| crystal | space group | system | theory | result |
|---|---|---|---|---|
| tetragonal AuTlS | P42/nmc, #137 | (1 1 0) surface plane | r2SCAN meta-GGA | surface energy σ 0.20 J m⁻² |
| Ru2B3 | P63/mmc | - | r2SCAN meta-GGA | bulk modulus 306 GPa |
| monoclinic In3BiPbTl2S8 | C2/m, #12 | - | r2SCAN meta-GGA | density 6.26 g/cm3; E_compound − E_competing phases 53 meV per atom; cohesive energy (E_coh) 3.29 eV per atom |
| orthorhombic Ta2Ti2O9 | Cmmm, #65 | - | HSE06 hybrid DFT | E_form -3.05 eV per atom |
| rhombohedral HeB12 | R-3m, #166 | - | r2SCAN meta-GGA | magnetization M 0.00 Bohr magnetons per atom |
| rhombohedral Au3AsS3 | R3c, #161 | temperature: 600, bands: hse06, carriers: electrons, doping: 19 | AMSET without the carriers' screening of phonons (r2SCAN's bands fitted to HSE06's, with spin-orbit coupling) | μ_e (AMSET, 600 K) 111 cm²/(V s); AMSET-calculated n-type mobility at 600 K along the axis with the second-highest mobility 106 cm²/(V s); fraction of electron scattering due to polar phonons in the pure crystal at 600 K 81 %; Fröhlich scattering rate for electrons in the pristine material at 600 K 28.8 per ps; AMSET carrier mobility at an n-type doping level of 10¹⁹ cm⁻³ and T = 600 K 72 cm²/(V s); AMSET n-type conductivity at 600 K for n = 10¹⁹ cm⁻³ 116 S/cm |
| triclinic SnMnGeO5 | P-1, #2 | - | r2SCAN+U | density 5.22 g/cm3 |
| monoclinic Bi2Ge3Se6 | Cm, #8 | element: Ge | r2SCAN+D4 | principal EFG component V_zz at Ge -4.00 10²¹ V/m²; EFG asymmetry parameter η at Ge 0.21; quadrupole coupling of ⁷³Ge 18.95 MHz; frequency of ⁷³Ge's highest NQR line 3.15 MHz |
| CdAl30SiSb32 | P-42m | - | r2SCAN+rVV10 | E_form -0.20 eV per atom |
| Na2Sr5LaPt2 | C2 | no spin | r2SCAN meta-GGA | E_form -0.38 eV per atom |
| orthorhombic ZnBa2As2 | Ibam, #72 | - | r2SCAN meta-GGA | bulk modulus 41 GPa |
| Pt6SbAsTe2 | R3m | - | r2SCAN meta-GGA | density 13.11 g/cm3; E_compound − E_competing phases 51 meV per atom; cohesive energy (E_coh) 4.70 eV per atom; DOS at E_F 0.36 per eV per atom |